DFT-r2SCAN predicts that Y<sub>2</sub>CBi in #194 has a volume of 22.8 Å³ per atom.
DFT-r2SCAN predicts that K<sub>2</sub>Bi<sub>2</sub>Ta<sub>2</sub>WO<sub>12</sub> in #7 (spin-restricted) has a volume of 13.5 Å³ per atom.
DFT-r2SCAN predicts that NbMo2Ga in P42/mmc has a volume of 15.7 Å³ per atom.
r2SCAN+D4 gives Ti4O2N3F3 in P1 a volume of 10.0 Å³ per atom.
r2SCAN+rVV10 gives BaSbO3 in R-3 a volume of 15.1 Å³ per atom.
DFT-r2SCAN predicts that Th<sub>2</sub>Te in #194 has a volume of 34.4 Å³ per atom.
HSE06+D3 gives AgHgNO<sub>3</sub> in #11 a volume of 16.1 Å³ per atom.
r2SCAN+U predicts that RaBaNi<sub>2</sub>O<sub>6</sub> in #59 has a volume of 13.6 Å³ per atom.